DFT results

When the strontium magnesium germanide SrMgGe4 (P6/mmm) is calculated with PBEsol, the volume per atom is 22 Å^3/atom.
When ordered MnSe0.5Te0.5 (P3m1) is calculated with PBEsol (remark: not the ground state), the K_0 is 42 GPa.